DFT results

PET-OMat-S (machine-learned potential) gives AgYSrS3 (Cmcm) a lowest optical phonon at the zone centre (negative if imaginary) of 42.91 cm⁻¹.

SevenNet-l3i5 (machine-learned potential) gives tetragonal Fe2B (I4/mcm) a lowest optical phonon at the zone centre (negative if imaginary) of -25.91 cm⁻¹.

PET-OMAD-S (machine-learned potential) predicts that MgRbSbI6 (P312) (at 4 GPa) has a lowest optical phonon at the zone centre (negative if imaginary) of -29.40 cm⁻¹.

WC gives Fe2LuSi2 (I4/mmm) a lowest optical phonon at the zone centre (negative if imaginary) of 119.3 cm⁻¹.